{"compound": "trigonal Ag2AuIn", "space_group": "P3m1, trigonal", "system": "(11-20) face, 7.5 Å thin film", "method": "WC", "calculated electronic band gap [eV]": 0.00}
{"compound": "trigonal Al6Cu3Ru", "space_group": "P3m1, trigonal", "system": "point defect Cd(Al) (site 1 of 6), on 1 of 18 sublattice sites", "method": "OFR2", "DOS within ~0.4 eV of EF [states/eV per atom]": 0.234}
{"compound": "tetragonal Ga2NbTa2", "space_group": "P4/mbm, tetragonal", "system": "(100) face, 10.3 Å thin film", "method": "BEEF-vdW", "remark": "doubtful: it includes the strain energy of another functional's geometry", "surface energy σ [J/m2]": 2.64}
{"compound": "wolframite-type GaTaO4", "space_group": "P2/c", "system": "(001) surface, 12.4 Å film", "method": "SCAN+rVV10", "CBM depth below vacuum [eV]": 3.79}
{"compound": "monoclinic Cu2Ni3Pt2Rh", "space_group": "C2/m, monoclinic", "method": "HISS", "calculated electronic band gap [eV]": 0.00}
{"compound": "rhombohedral Co6Ru", "space_group": "R-3m, rhombohedral", "method": "r²SCAN", "remark": "doubtful", "isotropic shear modulus μ (Hill approximation) [GPa]": 108.8, "Young's modulus (Voigt–Reuss–Hill average) [GPa]": 279.4, "C11 [GPa]": 400.9, "C12 [GPa]": 141.1, "C13 [GPa]": 107.3, "C33 [GPa]": 426.2}
{"compound": "NbRu2Fe", "space_group": "P4/mmm", "system": "neutral Nb vacancy, 32-atom cell, from the pure elements", "method": "BEEF-vdW", "remark": "doubtful: it includes the strain energy of another functional's geometry", "formation energy [eV]": 2.72}
{"compound": "beta-CN2Sr", "method": "HSE", "calculated electronic band gap [eV]": 4.36}
{"compound": "orthorhombic BrF3K2Pd", "space_group": "Amm2, orthorhombic", "system": "(010) face, 14.8 Å thin film", "method": "HSE", "surface energy σ [J/m2]": 0.35}
{"compound": "orthorhombic Ge4IrLa2Ni3", "space_group": "Cmm2, orthorhombic", "system": "point defect As(Ge) (next to 2 Ir and 2 Ni), on 1 of 12 sublattice sites", "method": "MACE-MPA-0 (machine-learned potential)", "energy of substitution [eV]": -0.12}
{"compound": "trigonal GaNi4SbZr2", "space_group": "P-3m1, trigonal", "system": "(10-10) face, 3.6 Å thin film", "method": "mTASK", "DOS within ~0.2 eV of EF [states/eV per atom]": 0.573}
{"compound": "hexagonal Al3PdTa2", "space_group": "P63/mmc, hexagonal", "system": "(10-10) face, 8.9 Å thin film", "method": "HISS", "DOS within ~0.2 eV of EF [states/eV per atom]": 0.444}
{"compound": "tetragonal Ga2LiSc2", "space_group": "P4/mbm, tetragonal", "method": "r²SCAN", "DOS within ~0.4 eV of EF [states/eV per atom]": 0.683}
{"compound": "tetragonal AuTa8", "space_group": "I4/mmm, tetragonal", "method": "MACE-MPA-0 (machine-learned potential)", "V/N [A^3/atom]": 18.2}
{"compound": "monoclinic Se5Sn", "space_group": "C2/m, monoclinic", "system": "point defect Al(Sn), on 1 of 6 sublattice sites", "method": "PET-OMat-S (machine-learned potential)", "remark": "doubtful: it includes the strain energy of another functional's geometry", "energy of substitution [eV]": -0.78}
{"compound": "tetragonal NbRu2Zr", "space_group": "P4/mmm, tetragonal", "system": "neutral point defect Ru(Zr), 32-atom supercell, referenced to the pure elements", "method": "HSE", "remark": "doubtful: it includes the strain energy of another functional's geometry", "formation energy [eV]": 0.40}